DFT results

Crystal & Space group & System & Theory & Remark & Result \\
\hline
Al1 La1 Si1 & P$\bar{6}$m2 & on the lattice of LaAlGe & GGA-PBEsol & doubtful & mean Fermi velocity ⟨v$_F$⟩ 3.365 10⁵ m/s \\
Bi2 Pd1 Sn1 & Cmmm & on the lattice of PdSnSb2 & r²SCAN & doubtful & mean Fermi velocity ⟨v$_F$⟩ 8.918 10⁵ m/s \\
Pt3 Rh1 & Pmmm & - & r²SCAN-L & doubtful & mean Fermi velocity ⟨v$_F$⟩ 2.881 10⁵ m/s \\
Mg1 Zr3 & I4/mmm & +1.5% biaxial strain in the (001) plane & BEEF-vdW & doubtful & mean Fermi velocity ⟨v$_F$⟩ 2.268 10⁵ m/s \\
Ga1 La2 Pt1 & P4/mmm & - & r²SCAN & - & mean Fermi velocity ⟨v$_F$⟩ 4.209 10⁵ m/s; orientationally averaged unscreened plasma frequency 3.876 eV; intraband plasma energy for polarisation parallel to the basal plane 4.003 eV; Drude plasma energy ħω_p along the c axis 3.609 eV; product of resistivity and electron mean free path, averaged over directions 17.72 10⁻¹⁶ Ω m²; (ρλ)_ab 17.06 10⁻¹⁶ Ω m² \\
hcp platinum & - & - & HSE & - & mean Fermi velocity ⟨v$_F$⟩ 5.681 10⁵ m/s \\
Ag1 Au1 In2 & Fm$\bar{3}$m & on the lattice of Mg2AuAg & HSEsol & doubtful & mean Fermi velocity ⟨v$_F$⟩ 11.96 10⁵ m/s \\
Hf3Ag & P4/mmm & - & r²SCAN & doubtful & mean Fermi velocity ⟨v$_F$⟩ 2.612 10⁵ m/s \\